MACE-MPA-0 (machine-learned potential) predicts that Mo5TiSb2 in P-4m2, #115 has a K0 of 218 GPa.
MACE-MPA-0 (machine-learned potential) predicts that Ni5Mn in Cmmm, #65 has a K0 of 184 GPa.
MACE-MPA-0 (machine-learned potential) gives CaMg2Sb2O8 in P-3 a K0 of 69 GPa.
PET-OMAD-S+D3(BJ) (machine-learned potential) predicts that BiYS2Se in P2/m, #10 has a K0 of 38 GPa.